[r2SCAN meta-GGA] Ca2Cu2Zn15 (space group R-3m, rhombohedral), V_{Ca} (q = 0) defect, Ca-rich conditions: unrelaxed defect formation energy = 3.05 eV, change in total magnetic moment = 0.0 Bohr magnetons
[r2SCAN meta-GGA] Ca5Ir3O12 (space group P-62m), neutral Ca vacancy, site 3f at 0.28 0 0, Ca-rich: unrelaxed defect formation energy = 7.59 eV, change in total magnetic moment = 0.2 Bohr magnetons
[r2SCAN meta-GGA] B3 beryllium selenide, V_{Be} (q = 0) defect, Be-rich conditions: unrelaxed defect formation energy = 4.07 eV, change in total magnetic moment = 2 Bohr magnetons
[r2SCAN+rVV10] CsAgNpS3 (space group Cmcm), neutral S vacancy, site 4c at 0 0.95 0.25, S-rich: unrelaxed defect formation energy = 3.19 eV, change in total magnetic moment = 2 Bohr magnetons
[r2SCAN meta-GGA] Ba8ZrTi7O24 (space group I4mm, tetragonal), V_{O} (q = 0) defect, 8d site (0.25, 0, 0.12), O-rich conditions: unrelaxed defect formation energy = 6.36 eV
[r2SCAN meta-GGA] Ca3Ga2N4 (space group C2/c, monoclinic), V_{Ga} (q = 0) defect, Ga-rich conditions: unrelaxed defect formation energy = 6.36 eV, change in total magnetic moment = 1 Bohr magnetons
[r2SCAN meta-GGA] In3GaO6 (space group R-3, rhombohedral), V_{O} (q = 0) defect, Wyckoff site 18f, x = 0.02, y = 0.2, z = 0.4, O-rich chemical potential: unrelaxed defect formation energy = 4.67 eV, change in total magnetic moment = 0.0 Bohr magnetons
[r2SCAN meta-GGA] Y3RuAl3Sn2 (space group P-62m, hexagonal), V_{Y} (q = 0) defect, Y-rich conditions: unrelaxed defect formation energy = 3.80 eV, change in total magnetic moment = 0.0 Bohr magnetons